Simulation summary

crystal & space group & theory & E_f [eV atom⁻¹] \\
\hline
BaWAs3 & C2/m & PBEsol & -0.22 \\